Compound & System & Functional & Remark & Result \\
\hline
amorphous indium gallium oxide with an atomic In:Ga ratio of 1:5 & O atom (bonded to 1 In and 2 Ga; 3.38 Å from the defect) at interstitial H (charge -1; as H on metal; nearest metals In at 1.8 Å, Ga at 2.5 Å, Ga at 2.7 Å, Ga at 2.9 Å and Ga at 3.0 Å) & r2SCAN & such values missed their lab check; a learned potential made the glass; usually not the lowest form at this charge & NQCC C_Q for ¹⁷O 5.23 MHz; EFG tensor asymmetry 0.75 \\
bare Ir(111) & N atom (bonded to 2 C and Hf) of intact adsorbed HfCp(NMe2)3, coverage 0.98 per nm² & r2SCAN ΔSCF on r2SCAN+rVV10 geometries & not checked against measurements; partly dissociated, with a bond stretched by over 18% & initial-state part of the N 1s shift (relative to N bonded to 2 C and Hf in gaseous HfCp(NMe2)3, a mean over 3 such atoms, after adding the adsorbate-free surface's work function) 1.84 eV \\
amorphous HfO2 on amorphous In3GaZn2O8 & Zn atom (bonded to 3 O at 1.90 to 2.04 Å and 1 N at 2.01 Å; bonded to the added N; 1.3 Å into the amorphous In3GaZn2O8 from the interface) at an O vacancy with added NH (charge +2; 0.4 Å into the amorphous In3GaZn2O8 from the interface) in a stack & HSE06 & one small model of the interface; includes a wider rearrangement of the stack; the passivant doesn't stay bonded at the defect; a lower structure may be missing & IAO partial charge on Zn in the ground state 1.50 e \\
single N adatom on the W(211) surface & - & PBEsol & - & shortest distance to an W atom at the most stable adsorption site 1.95 angstrom; adatom height at the lowest-energy site, relative to the outermost atom of the clean surface 0.75 angstrom; net atomic charge from Bader analysis at the most stable site -1.29 e; abs(μ_spin) on the adatom (Hirshfeld, lowest site) 0.00 Bohr magnetons \\